First-principles data

1. Tl2CuPSe4 in I-4: r²SCAN with spin–orbit coupling hole-band spin splitting 0.00 meV, SOC-induced conduction-band spin splitting 88 meV
2. C16H4N2S2F6 in P-1, #2: r²SCAN with spin–orbit coupling hole-band spin splitting 0.00 meV, k-linear spin-splitting coefficient of the valence band 0.00 eV Å, SOC-induced conduction-band spin splitting 0.00 meV, conduction-band spin-splitting coefficient α 0.00 eV Å
3. Ag2Zr(BO3)2 in C2/m: r²SCAN with spin–orbit coupling hole-band spin splitting 0.00 meV, k-linear spin-splitting coefficient of the valence band 0.00 eV Å, SOC-induced conduction-band spin splitting 0.00 meV, conduction-band spin-splitting coefficient α 0.00 eV Å
4. K2SrHfTe4 in P2/m, #10: r²SCAN with spin–orbit coupling hole-band spin splitting 0.00 meV, k-linear spin-splitting coefficient of the valence band 0.00 eV Å, SOC-induced conduction-band spin splitting 0.00 meV, conduction-band spin-splitting coefficient α 0.00 eV Å
5. NaZn4AsP2 in R-3m: r²SCAN with spin–orbit coupling hole-band spin splitting 0.00 meV, k-linear spin-splitting coefficient of the valence band 0.00 eV Å, SOC-induced conduction-band spin splitting 0.00 meV, conduction-band spin-splitting coefficient α 0.00 eV Å
6. K2Cr3O10 in P21/c: r²SCAN with spin–orbit coupling hole-band spin splitting 0.00 meV, k-linear spin-splitting coefficient of the valence band 0.00 eV Å, SOC-induced conduction-band spin splitting 0.00 meV, conduction-band spin-splitting coefficient α 0.00 eV Å
7. Hg9(AsO4)4 in R3c, #161: r²SCAN with spin–orbit coupling hole-band spin splitting 6 meV, SOC-induced conduction-band spin splitting 0.00 meV
8. Li2PbO3 in C2/c, #15: r²SCAN with spin–orbit coupling hole-band spin splitting 0.00 meV, k-linear spin-splitting coefficient of the valence band 0.00 eV Å, SOC-induced conduction-band spin splitting 0.00 meV, conduction-band spin-splitting coefficient α 0.00 eV Å